Computed values

Within scalar-relativistic LDA, a neutral I atom interacting with a neutral Xe atom in vacuum (lowest electronic state found, spin-unrestricted) (remark: unlike r2SCAN's) is found to have a net number of unpaired spins at a separation of 0.6 Å of 3.

A surface Si atom (bonded to 3 Si, and to O of the adsorbate; level with the adsorbate-free surface's top heavy atom) beside reacted MoO2Cl2 (turned into Cl2HMoO2 (with H from the slab, on Si)) on hydrogen-passivated Si(110) surface with one H per outermost Si atom (coverage 0.80 per nm²) was studied in PBEsol ΔSCF on r²SCAN+rVV10 geometries (remark: its lab check passed, but had no case like this; other products may be lower), where its EB(Si 2p3/2) (adsorbate-free surface E_vac = 0, calibrated to one experimental line) equals 104.87 eV and its Si 2p3/2 core-level shift with respect to the substrate line equals 0.84 eV.